Sc2Ag2S3Se in C2, (001) biaxial strain, ε = +1% by PET-OMAD-S (machine-learned potential) => strain energy per atom 0.650 meV per atom, mean in-plane normal stress in the tension-positive convention 0.433 GPa
TlAgSSe in I212121 by MACE-MPA-0 (machine-learned potential) => formation enthalpy -0.2 eV per atom
Rh2NiAl3 in P4/mmm by DFT-PBEsol => density of electronic states g(E) within roughly 0.2 eV on either side of the Fermi level 0.420 states/eV per atom, direction-averaged Drude plasma frequency 4.972 eV, free-carrier plasma energy in the ab plane 5.119 eV, c-axis Drude plasma frequency 4.663 eV, orientationally averaged ρλ figure of merit 12.09 10⁻¹⁶ Ω m², ρλ perpendicular to the c-axis 13.12 10⁻¹⁶ Ω m²
Rh2YCa in P4/mmm by DFT-PBEsol => formation enthalpy -0.6 eV per atom